DFT results

[DFT-HSE06] VMnSb₂O₈ (#65): net spin moment = 0.50 μ_B/atom
[DFT (LDA)] ZrCr₂S₄, film, in (001) orientation,, with a thickness of about 11 Å, orientation given in the ordered crystal's own axes: net spin moment = 0.79 μ_B/atom
[DFT-PBEsol] PbHgEu (#186), (101̄0) face, 4.3 Å thick: net spin moment = 2.45 μ_B/atom
[MS0] MoCu₂Cl₆ (#146), 2D form, 1L: net spin moment = 0.22 μ_B/atom
[DFT-HSE06] Pd₂GdSi (#62), (100) face, 3.7 Å thick: net spin moment = 1.82 μ_B/atom
[DFT (LDA)] Ni₃Ba (#166), (112̄0) face, 4.1 Å thick: net spin moment = 0.32 μ_B/atom
[DFT-PBEsol] CoCuCl₃Br (#1): net spin moment = 0.67 μ_B/atom
[rev-vdW-DF2] PtMnS₄ (#10) (remark: doubtful: it relaxed to a cell whose proportions differ from the given one's by over 8%): net spin moment = 0.47 μ_B/atom
[BEEF-vdW] Fe6Co6NiPd (Amm2): net spin moment = 1.93 μ_B/atom
[vdW-DF-C09] CrCoP (Pnma), (001) surface, 6.6 Å film: net spin moment = 0.60 μ_B/atom
[DFT-PBEsol] Ir₅Mn, film, in (010) orientation,, t ≈ 11 Å, outermost Ir atoms replaced with Pt: net spin moment = 0.49 μ_B/atom
[DFT-HSE06] Al₄Fe₃ (#139): net spin moment = 0.93 μ_B/atom
[DFT-r2SCAN] titanium orthosilicate (TiSiO₄), film, in (010) orientation,, thickness ≈ 9 Å, indices referred to the ordered cell, Se substituted for the outermost O: net spin moment = 0.07 μ_B/atom
[PBEsol+SOC] CuC₄N₂H₄Cl₂ (#12), 2D form, 1L: net spin moment = 0.08 μ_B/atom
[rMS-RPBEl] Co₂PtFe₂Mn (#10): net spin moment = 2.35 μ_B/atom
[DFT-PBEsol] Ir3Co (I4/mmm): net spin moment = 0.31 μ_B/atom